First-principles data

Crystal	Symmetry	System	Method	Volume [Å³ per atom]
Cs2ZnSi	Cmcm	-	hybrid DFT (HSE06)	38.9
NbRu3O8	C2/m	at 5 GPa	WC	10.6
CsCd4Bi3	P4/mmm	+1.2% uniaxial strain along [110]	DFT (PBEsol)	32.6
V8Pt	I4/mmm	-	rMS-RPBEl	13.5
Cd6S5Te	R3	-	DFT (PBEsol)	26.2
NaF5	I41/amd	at 10 GPa	MACE-MPA-0 (machine-learned potential)	11.7
MgLi5	P-62m	-	OFR2	19.8
IrRh2Fe3Pd2	Fmmm	-	DFT (PBEsol)	13.3